Computed values

At the HSE06 + spin-orbit coupling level, holes in the valence band of Y₂AgF₇ (R-3m, rhombohedral) (remark: The holes are so heavy that they may hop rather than move in bands, which the calculation assumes) shows a S (900 K, doping 1e+18 cm⁻³) of 840 μV K⁻¹, a S (900 K, doping 1e+19 cm⁻³) of 641 μV K⁻¹, a S (900 K, doping 1e+20 cm⁻³) of 443 μV K⁻¹ and a S (900 K, doping 1e+21 cm⁻³) of 248 μV K⁻¹.
At the r2SCAN level, SrZn2Ti2O7 (Imm2) shows a specific heat capacity at constant volume c_V (T = 298 K) of 0.545 J g⁻¹ K⁻¹.
According to r2SCAN, Ru₂Si (Pnma, orthorhombic) has a first moment of the normalized ruthenium partial phonon density of states of 188 cm^-1 and a first moment of the normalized silicon partial phonon density of states of 304 cm^-1.
According to r²SCAN+U, Mg₆CoO₈ (Fm-3m, cubic) has an rms atomic displacement of magnesium per Cartesian direction at 298 K of 0.065 Å, an rms atomic displacement of cobalt per Cartesian direction at 298 K of 0.049 Å and an rms atomic displacement of oxygen per Cartesian direction at 298 K of 0.063 Å.
According to r2SCAN, E-type Gd₂Si₂O₇ (Pnma, orthorhombic) has an rms atomic displacement of gadolinium per Cartesian direction at 298 K of 0.070 Å, an rms atomic displacement of silicon per Cartesian direction at 298 K of 0.065 Å and an rms atomic displacement of oxygen per Cartesian direction at 298 K of 0.087 Å.
According to r2SCAN, NaNd₃GeS₇ (P6₃, hexagonal) has an ordinary refractive index of 2.535 and a n (E ∥ c) of 2.566.
At the r2SCAN level, CaAuIn2 (Cmcm) (remark: without LO-TO splitting) shows a maximum zone-center phonon frequency (no LO-TO splitting) of 178 cm^-1.
At the r²SCAN+rVV10 and r²SCAN level, hexagonal BaBr2 (P-62m) shows an electron–LO-phonon coupling constant α_e of 4.05, an e⁻ polaron binding energy of 71 meV, an e⁻ polaron eff. mass of 1.5 m0, a Fröhlich electron-phonon coupling parameter for holes of 8.65 and an average energy of the polar longitudinal-optic modes of 16 meV.
According to r2SCAN, MgSi(BO₃)₂ (R-3, rhombohedral) (600 K) has a median mean free path of heat carriers of 13 nm, a median group velocity of heat-carrying phonons of 5.6 km/s and a thermal-conductivity-weighted median phonon lifetime of 2.3 ps.
According to r²SCAN+rVV10, MnCr₂Se₆ (C2/m, monoclinic) (600 K) has a median group velocity v_g of the heat carriers in the direction of maximum thermal conductivity of 1.8 km/s and a median lifetime of heat-carrying phonons along the direction of highest thermal conductivity of 8.2 ps.
At the r2SCAN level, VRuAs (F-43m) shows a wavenumber of the highest-lying longitudinal polar phonon of 337 cm^-1.
According to r2SCAN, ErPO₄ (I4₁/amd, tetragonal) has an rms atomic displacement of erbium per Cartesian direction at 298 K of 0.059 Å, an rms atomic displacement of phosphorus per Cartesian direction at 298 K of 0.058 Å and an rms atomic displacement of oxygen per Cartesian direction at 298 K of 0.079 Å.
At the r²SCAN+U level, BaV4O9 (P2/c) (remark: without LO-TO splitting) shows a maximum zone-center phonon frequency (no LO-TO splitting) of 999 cm^-1.
At the HSE06 + spin-orbit coupling level, electrons in the conduction band of LaVO₄ (P4/nbm, tetragonal) shows a S (600 K, doping 1e+18 cm⁻³) of -629 μV K⁻¹, a S (600 K, doping 1e+19 cm⁻³) of -432 μV K⁻¹, a S (600 K, doping 1e+20 cm⁻³) of -246 μV K⁻¹ and a S (600 K, doping 1e+21 cm⁻³) of -114 μV K⁻¹.
At the r2SCAN level, Ti₄SiN₃ (P6₃/mmc, hexagonal) shows a mean Ti on-site force constant of 223 N/m, a mean Si on-site force constant of 114 N/m and a mean N on-site force constant of 245 N/m.
At the r²SCAN+rVV10 level, Ba2CaSe3 (P-3m1) (at 600 K) shows a lattice thermal conductivity along the a axis of 1.9 W m-1 K-1, a κ_ph ∥ b of 1.9 W m-1 K-1 and a κ_L along c of 1.9 W m-1 K-1.